Simulation summary

Calculations on a neutral V_C center in CsCuC₂ (P4₂/mmc, tetragonal) (32-site supercell, all Δμ = 0 relative to the elemental phases) with r²SCAN yield an E_f of 3.91 eV.

Calculations on a neutral V_I center in Cs₂TeI₄ (I4/mmm, tetragonal) (28-site supercell, all Δμ = 0 relative to the elemental phases) with MACE-MPA-0 (machine-learned potential) yield an E_f of 1.56 eV.

With optB88-vdW, we obtain for a neutral S-on-Pb antisite (site 3 of 3) in PbCdS2 (P1) (24-atom cell, from the pure elements) (remark: doubtful: it includes the strain energy of another functional's geometry) an E_f of 2.04 eV.

With r²SCAN, we obtain for a neutral v_V center in TiVAl₂ (P4/mmm, tetragonal) (36-site supercell, all Δμ = 0 relative to the elemental phases) an E_f of 1.72 eV.

Calculations on a neutral V_C center (site 3 of 4) in Zr₇TaC₄N₄ (Pm, monoclinic) (32-site supercell, all Δμ = 0 relative to the elemental phases) with HSE06 (remark: doubtful: it includes the strain energy of another functional's geometry) yield an E_f of 0.59 eV.

Calculations on a neutral Cu interstitial in Ca2IrCuN (P4/mmm) (30-atom cell, from the pure elements) with BEEF-vdW (remark: doubtful: it includes the strain energy of another functional's geometry) yield an E_f of 1.45 eV.

Calculations on a neutral Sn_In center in Ni₃InSnS₂ (R-3m, rhombohedral) (28-site supercell, all Δμ = 0 relative to the elemental phases) with PBEsol yield an E_f of 0.19 eV.

With AM05, we obtain for a neutral Hᵢ center in Pt₄PdCu₄ (I4/mmm, tetragonal) (27-site supercell, all Δμ = 0 relative to the elemental phases) (remark: doubtful: it includes the strain energy of another functional's geometry) an E_f of 0.03 eV.